With r2SCAN meta-GGA, we obtain for a (100) slab of FeTe2 (iron ditelluride) [Pa-3, no. 205] (Te-terminated, with Fe beneath) a surface energy of 0.3 J/m2.
Calculations on V2CSe2 [R-3m] with r²SCAN+rVV10 yield a theoretical layer band gap of 0.00 eV.
With r²SCAN+rVV10, we obtain for the random-alloy phase of Cd0.25Mg0.75GeAs2 [I-42d, no. 122] a mean nearest neighbour distances (Cd–As) of 2.64 Å and a mean nearest neighbour distances (Mg–As) of 2.61 Å.
Calculations on a (001) slab of O19Ru4Sr7 [C2/m, no. 12] (Sr-terminated, with O beneath) with r2SCAN meta-GGA yield an outer atoms move out from slab middle (Sr) of -0.27 Å.
With r²SCAN with HSE06 band edges, we obtain for Al on Ge's site in CaGe4O9 [C2] (site 4c at 0.22 0.29 0.32) (remark: further charges may be stable) a transition level above valence band (0/-1) of 1.24 eV and a transition level below conduction band (0/-1) of 3.93 eV.
With r²SCAN with HSE06 band edges, we obtain for lithium replacing mercury (Li_Hg) in CdHg2S4Zn [I-42m, no. 121] a transition level above valence band (+1/-1) of 0.23 eV and a transition level below conduction band (+1/-1) of 1.14 eV.
Calculations on the (110) surface of CuMg2AlSe4 [I-42m] (ending in Mg2Se2 over CuAlSe2, from the bulk band edges) with r2SCAN meta-GGA yield an electron affinity of 3.5 eV.
With DD-RSH-CAM, we obtain for magnesium replacing sodium (Mg_Na) in NaO4RhZr [Imma, no. 74] a transition level above valence band (+1/0) of 2.83 eV and a transition level below conduction band (+1/0) of 1.91 eV.
Calculations on P on Ge's site in Ge5Si11 [P1] (site 1a at 0.0 0.87 0.37, in the growth that favours it most) with r²SCAN with HSE06 band edges (remark: further charges may be stable) yield a formation energy with Fermi level in mid gap of 0.44 eV.
With r2SCAN meta-GGA, we obtain for a random alloy of Gd0.5Y1.5BiO2 [I4/mmm] a mean nearest neighbour distances (Gd–O) of 2.26 Å and a mean nearest neighbour distances (Y–O) of 2.23 Å.
Calculations on the tellurium self-interstitial (Te_i) in Ga2Te3 (digallium tritelluride) [Cc, no. 9] with r²SCAN+rVV10 with HSE06 band edges (remark: further charges may be stable) yield a transition level above valence band (+2/0) of 0.04 eV, a transition level below conduction band (+2/0) of 1.31 eV, a transition level above valence band (0/-2) of 1.26 eV and a transition level below conduction band (0/-2) of 0.08 eV.
Calculations on a missing niobium atom (V_Nb) in AgNbRb2S4 [Fddd, no. 70] (optimal growth conditions for forming the defect) with r²SCAN+rVV10 with HSE06 band edges (remark: further charges may be stable) yield a formation energy with Fermi level in mid gap of 1.53 eV.
Calculations on a (010) slab of Ag2GeHgO4 [Fmm2, no. 42] (terminated by a half layer of Ag, with O beneath) with r2SCAN meta-GGA yield an outer atoms move out from slab middle (Ag) of -0.72 Å.
Calculations on the random-alloy phase of Mo0.5Sn0.5Ni3 [Pmmn, no. 59] with r2SCAN meta-GGA yield a mixing energy of 20.6 meV/atom, an interaction parameter of 0.330 eV per shared site, a density of 9.78 g/cm³ and a volume above Vegard's law of 0.0 %.
With r²SCAN with HSE06 band edges, we obtain for a missing zinc atom (V_Zn) in Ba3ZnNb2O9 (barium zinc niobium oxide) [P-3m1, no. 164] a unpaired electrons (charge +4) of 0.00, a unpaired electrons (charge +3) of 1, a unpaired electrons (charge +2) of 0.00 and a unpaired electrons (charge -2) of 0.00.
Calculations on arsenic replacing tantalum (As_Ta) in anosovite-type tritantalum pentanitride (Wyckoff position 8f (0, 0.13, 0.56), chemical potentials set by the host's decomposition products) with r²SCAN with HSE06 band edges (remark: further charges may be stable) yield a formation energy with Fermi level at valence band top (charge +4) of 1.38 eV, a formation energy with Fermi level at valence band top (charge +3) of 2.14 eV, a formation energy with Fermi level at valence band top (charge +2) of 3.53 eV, a formation energy with Fermi level at valence band top (charge 0) of 4.13 eV, a formation energy with Fermi level at valence band top (charge -1) of 6.04 eV and a formation energy with Fermi level at valence band top (charge -2) of 7.74 eV.